DFT results

Crystal & Symmetry & System & Functional & Remark & Result \\
\hline
zinc-blende SiGe & - & - & PBEsol & - & highest phonon frequency at q = 0 for the cell used in the calculation 406.3 cm-1 \\
Co3Ni2Si10 & R-3m & - & optB88-vdW & doubtful: it includes the strain energy of another functional's geometry & ΔE$_{f}$ -0.33 eV/atom \\
Ir3Ge7-type molybdenum antimonide & - & substitutional P on the Sb site (P$_\text{Sb}$) (7-fold site), 1/28 substitution & TPSS & doubtful: it includes the strain energy of another functional's geometry & substitution energy E$_{sub}$ 0.01 eV \\
Ta$_{2}$AsP(010) surface & Imm2 & t$_{film}$ = 8.5 Å & PBE & - & average DOS within approximately ±0.2 eV of the Fermi level 0.660 states/eV per atom \\